DFT results

According to HISS, a C dangling bond (backed by three C, a C on a Si site of the top layer) with added Br near the interface of SiO2 on the polar faces of 4H-SiC (model 4) (1.1 Å into the 4H-SiC from interface 1, the Si face, (0001), of 4H-SiC against SiO2) (remark: one site in one model; shallow levels aren't counted; a lower structure may be missing; its depth differs with its charge) has an equilibrium defect charge for any Fermi-level position in the band gap of 4H-SiC of 0.00 e.